Within DFT-r2SCAN, TlSbO3 [R-3] (temperature: 300, carriers: holes, doping: 19) is found to have an AMSET p-type PF_best/PF_worst at room temperature and the optimal doping for the best axis of 1.2, a dimensionless figure of merit at room temperature, optimized over hole concentration, for an assumed phonon thermal conductivity of 0.12, a DP constant for holes of 3.5 eV and an optical dielectric constant (AMSET input) of 4.2.